Computed values

compound  space group  case  theory  formation energy [eV/atom]  measured
Ni$_5$SiTe$_2$  I4/mmm, no. 139  -  r²SCAN+rVV10  -0.34  -
SrScO(BO$_3$)  Pnma, no. 62  -  r2SCAN meta-GGA  -3.31  -
tetragonal Cu$_2$S  -  -  r2SCAN meta-GGA  -0.20  Cu2S (chalcocite, P21/c): formation enthalpy = -79.5 kJ/mol (298.15 K)
ScAlN$_2$  P3m1, no. 156  -  r2SCAN meta-GGA  -1.69  -
LiMoO$_2$  F-43m, no. 216  -  HSE06 hybrid DFT  -1.92  -
CoIrSb$_6$  Pccm, no. 49  -  r2SCAN meta-GGA  -0.27  -
AgNi$_4$O$_5$  C2/m, no. 12  -  r2SCAN meta-GGA  -0.91  -
CsRbZrTe3  P21/c  -  r2SCAN meta-GGA  -1.26  -
Co3O4  Fd-3m  -  r²SCAN+U  -1.31  formation enthalpy = -910 kJ/mol, or -1.347 eV/atom (cubic, 298 K)
NaBa4Be2Zr2B6O18Cl3  P42nm  -  r2SCAN meta-GGA  -2.94  -
CaSi$_{10}$C$_{10}$  P3m1, no. 156  no spin  HSE06 hybrid DFT  -0.24  -
Al2SiAs2Se2  P-42m  -  r²SCAN+rVV10  -0.55  -
LaMg$_2$TaN$_4$  I-42m, no. 121  -  r2SCAN meta-GGA  -1.33  -
BeAlAsTe  R3m, no. 160  -  r2SCAN meta-GGA  -0.53  -
LiWN$_2$  P6$_3$/mmc, no. 194  -  r²SCAN+rVV10  -0.74  -
Zr4C3  C2/m  -  DFT (PBEsol)  -0.86  -